B4 Co1 Cu1 Fe2 in Imm2, -2.4% uniaxial strain along [100], other dimensions held / DFT (r2SCAN) / density of states within about 0.2 eV of the Fermi level 0.410 states/eV per atom / spin polarisation near the Fermi level -24.66 % / largest spin moment on one atom 1.197 μB
Ge2 La1 Ta2 in I4/mmm, +0.75% biaxial strain in the (100) plane / DFT (PBEsol) / volume 20 Å³/atom